Computed values

C<sub>16</sub>H<sub>15</sub>AgClN<sub>3</sub> (No. 2) | r2SCAN+rVV10 shifted to the HSE06 gap | refractive index n (λ → ∞) 1.83 | high-frequency dielectric constant ε<sub>∞</sub> 3.35 | index of refraction at 589 nm 1.89 | static electronic birefringence 0.375 | double refraction for 589 nm light 0.438 | Abbe coefficient 17
cesium scandium titanium sulfide (Cs<sub>2</sub>Sc<sub>2</sub>TiS<sub>6</sub>) (No. 12) | r2SCAN+rVV10 shifted to the HSE06 gap | theoretical absorption onset relative to the band gap 0.37 eV | threshold energy for direct absorption of 10 per micrometer 2.43 eV | direct-transition absorption coefficient α(589 nm) 0.00 per μm | ideal solar cell efficiency for a 0.5 μm thick absorber with direct absorption only 13.0 %
C6H4N10S2Zn (C2/c) | HSE | theoretical energy gap 2.40 eV
YCu9Si2 (I41/amd) | r²SCAN | N_4d(E<sub>F</sub>) of Y in states/(eV·Y atom) 1.22 | N_3d(E<sub>F</sub>) of Cu in states/(eV·Cu atom) 0.17 | N_3p(E<sub>F</sub>) of Si in states/(eV·Si atom) 0.74
La-In-Ga compound La<sub>6</sub>InGa<sub>5</sub> (No. 71) | r²SCAN | electronic density of states at the Fermi level N(E<sub>F</sub>) 0.43 per eV per atom
La2ZrIr4Ga3 (P-4m2) | r²SCAN | heat of formation -0.85 eV per atom
Ta-Nb-W compound TaNb<sub>6</sub>W<sub>3</sub> (No. 11) | r²SCAN | atomic volume 17.3 Å³/atom
GaTi3VSe8 (R3m) | r²SCAN | modulus of elasticity in shear 35.0 GPa | E 87.3 GPa | Poisson's ratio σ 0.25 | calculated density 5.23 g/cc | hydrostatic bulk modulus 57.5 GPa | universal anisotropy factor A<sub>U</sub> 0.20
barium cerium technetium nitride (BaCeTcN<sub>4</sub>) (No. 11) | r²SCAN | total magnetic moment per atom 0.00 Bohr magnetons per atom
Mg3PdPt2 (P4/mmm) | r²SCAN | heat of formation -0.85 eV per atom
Ni-Rh compound Ni<sub>7</sub>Rh (No. 225) | r²SCAN | logarithmic volume derivative of the magnetic moment 0.86 | hydrostatic bulk modulus 219 GPa
Ni2Ga3 (P-3m1) | r²SCAN | N_3d(E<sub>F</sub>) of Ni in states/(eV·Ni atom) 0.32 | N_4s(E<sub>F</sub>) of Ga in states/(eV·Ga atom) 0.030 | N_4p(E<sub>F</sub>) of Ga in states/(eV·Ga atom) 0.16
La-Cu-Ga-Al compound La<sub>2</sub>CuGa<sub>4</sub>Al<sub>3</sub> (No. 115) | r²SCAN | ε″ (interband, 0.5 eV) 76 | ε″ (interband, 0.75 eV) 48 | ε″ (interband, 1 eV) 42 | ε″ (interband, 1.25 eV) 36 | ε″ (interband, 1.5 eV) 32 | ε″ (interband, 2 eV) 31
LiHg<sub>2</sub>IO<sub>6</sub> (No. 148) | r2SCAN shifted to the HSE06 gap | n<sub>o</sub>(589 nm) 2.23 | refractive index for 589 nm light polarised parallel to the c-axis 2.12
Ag-Au-Ga compound Ag<sub>4</sub>AuGa (No. 38) | r²SCAN | ρ × λ (worst axis) 17.0 ×10⁻¹⁶ Ω m²
CaBiRh2O6 (R3) | r²SCAN | average QTAIM charge of Ca 1.62 e | average QTAIM charge of Bi 2.03 e | average QTAIM charge of Rh 1.44 e | average QTAIM charge of O -1.09 e